Computed values

| Crystal | System | Functional | Remark | Solution energy (taking up rock-salt MgO and giving off monoclinic HfO2) [eV per Mg] |
|---|---|---|---|---|
| vacuum-separated HfO2 (001) slab containing 6 cation planes and constructed from the non-centrosymmetric orthorhombic structure (space group Pca2_1) | polar axis [001], 1×2 slab with 2 OH⁻ added to the positively poled face and 2 H⁺ to the negatively poled face, 1 Hf replaced by Mg and 1 O removed per 52 Å² cell, Mg in the outermost cation layer of the positively poled face | r²SCAN+rVV10 | not checked against measurements | 0.354 |